First-principles data

r²SCAN+rVV10 predicts that PtZrSe3Te (Pm) (+1.5% uniaxial strain along [001]) has a longest Pt–neighbour distance in the first coordination sphere of 2.707 Å and a mean lateral strain ε_lat of -0.433 %.

PBEsol gives intermetallic Pt7Ni4 (No. 2) a longest Pt–neighbour distance in the first coordination sphere of 2.752 Å.

r2SCAN gives intermetallic PtZn7 (No. 225) ((110) in-plane biaxial strain of +1%) a longest Pt–neighbour distance in the first coordination sphere of 2.734 Å.

PBEsol predicts that intermetallic MnFePtNi (No. 47) has a longest Pt–neighbour distance in the first coordination sphere of 2.595 Å.

r2SCAN predicts that titanium cobalt platinum silicide (Ti3Co2PtSi3) (No. 8) (uniaxially strained by +1% along [001]) has a longest Pt–neighbour distance in the first coordination sphere of 3.007 Å and a mean lateral strain ε_lat of -0.246 %.

r2SCAN predicts that intermetallic V2Pt3 (No. 71) ((100) in-plane biaxial strain of +1.5%) has a longest Pt–neighbour distance in the first coordination sphere of 2.830 Å and a strain along the (100) plane normal of -0.757 %.

PBEsol predicts that intermetallic PtNi (No. 59) (uniaxially strained by +2% along [001]) has a longest Pt–neighbour distance in the first coordination sphere of 2.818 Å and a mean lateral strain ε_lat of -0.777 %.

r2SCAN gives Pt3Ag7 (C2/m) (+0.75% biaxial strain in the (001) plane) a longest Pt–neighbour distance in the first coordination sphere of 2.909 Å and a strain along the (001) plane normal of -0.841 %.

r2SCAN predicts that intermetallic Hf2Pt3Cu3 (No. 47) has a longest Pt–neighbour distance in the first coordination sphere of 2.822 Å.

PBEsol predicts that Fe2PtNi9 (Cmmm) (+3% uniaxial strain along [001]) has a longest Pt–neighbour distance in the first coordination sphere of 2.553 Å and a mean lateral strain ε_lat of -1.067 %.

PBEsol gives intermetallic CoPt2Cu2Al (No. 42) (12 GPa) a longest Pt–neighbour distance in the first coordination sphere of 2.867 Å and a volumetric change of -5.577 %.

r2SCAN predicts that ordered LaPtSi0.5Ge1.5 (No. 38) has a longest Pt–neighbour distance in the first coordination sphere of 2.549 Å.

r2SCAN gives intermetallic Pt5Cu7 (No. 8) ((001) in-plane biaxial strain of -1.5%) a longest Pt–neighbour distance in the first coordination sphere of 2.803 Å and a strain along the (001) plane normal of 2.173 %.

r2SCAN predicts that intermetallic Ca4PtAg (No. 15) ((001) in-plane biaxial strain of +1.6%) has a longest Pt–neighbour distance in the first coordination sphere of 3.358 Å and a strain along the (001) plane normal of -0.998 %.

r2SCAN gives intermetallic Co3Pt2PdNi2 (No. 47) (uniaxially strained by +1.2% along [001]) a longest Pt–neighbour distance in the first coordination sphere of 2.710 Å and a mean lateral strain ε_lat of -0.418 %.

r²SCAN+D3(BJ) gives Pt5Se9Te (Cm) (-3.6% uniaxial strain along [001]) a longest Pt–neighbour distance in the first coordination sphere of 2.639 Å and a mean lateral strain ε_lat of 1.642 %.